{"compound": "Mo2Ti(010) surface", "space_group": "No. 69", "system": "11.4 Å thick layer", "method": "EAM (force field)", "surface energy per unit area [J/m^2]": 1.90}
{"compound": "MoTa4S10", "space_group": "No. 8", "system": "two-dimensional crystal, 2 layers thick", "method": "PBE+D3(BJ)", "workfunction [eV]": 5.89}